Calculated properties

evGW@r2SCAN gives GaTl3O4Cl4 in Fmm2 a calculated electronic band gap of 2.44 eV.
DFT (PBEsol) predicts that Al2B2P3Sb in R3m (remark: without LO-TO splitting) has a top zone-centre optical mode of 742 cm⁻¹.
DFT (PBEsol) gives ordered Sn0.25Ge0.75Se2 in P-4 a volume per atom of 27.8 Å3/atom.
r2SCAN meta-GGA gives VFe2ZnN (vanadium iron zinc nitride) in P4/mmm (remark: not the ground state) a DOS near EF (about ±0.2 eV) of 0.608 states/eV per atom, a spin polarization around the Fermi energy of -63.47 % and a maximum site-projected spin moment of 2.489 μ_B.
rev-vdW-DF2 gives In2AlGaSbAs3 in Cm an E_form of -0.22 eV/atom.
r2SCAN meta-GGA predicts that Hf2WN3 (hafnium tungsten nitride) in Immm (at the lattice parameters of Hf2CrN3) (remark: without LO-TO splitting) has a top zone-centre optical mode of 562 cm⁻¹.
r2SCAN meta-GGA predicts that hexagonal LiZnSb in P63mc has a mass density of 5.321 g/cc, a mean nearest-neighbour (NN) spacing of 2.727 Å, a cell length a of 4.417 Å, a c-axis lattice parameter of 7.169 Å and an average nearest-neighbor distance at the 7-coordinate Zn site of 2.746 Å. When it is measured, the density is 5.222 g/cm³ (GaGeLi type) and a = 4.431, c = 7.157 Å (GaGeLi type, diffractometer).
r2SCAN meta-GGA gives Zn3MgSe2Te2 in P3m1 (under an applied pressure of 2 GPa) a lowest optical-branch frequency at the BZ center (negative for an imaginary mode) of 28.90 cm⁻¹.